| Crystal | Space group | Method | Result |
|---|---|---|---|
| CdIn6Br8 | R-3 | r²SCAN+rVV10 | nearest neighbours (Cd–Br) 2.77 Å; nearest neighbours (In–Br) 3.02 Å |
| Ti9W4Co | P63/mmc | DFT (r2SCAN) | nearest neighbours (Ti–Co) 2.40 Å; nearest neighbours (W–W) 2.62 Å; nearest neighbours (Ti–W) 2.68 Å |
| ZnIn | Pm-3m | DFT (r2SCAN) | nearest neighbours (Zn–In) 3.00 Å |
| TiVSi2As2 | P4mm | DFT (r2SCAN) | nearest neighbours (Si–Si) 2.42 Å; nearest neighbours (V–Si) 2.56 Å; nearest neighbours (V–As) 2.61 Å; nearest neighbours (Ti–As) 2.63 Å |